Computed values

Within HSE06 hybrid DFT, P on O's site in monoclinic HfO2 (P21/c) (on the 4e site with 3 Hf + 1 O neighbours at a mean 2.19 Å) is found to have a P–O nearest-neighbour bond length for charge +7 of 1.52 Å and an off-center displacement of P (charge state +7) of 2.51 Å. Within HSE06 hybrid DFT, substitutional phosphorus on the yttrium site in YAG (YAG) (Ia3̄d) is found to have a P–O nearest-neighbour bond length for charge -2 of 1.80 Å and an off-center displacement of P (charge state -2) of 1.01 Å.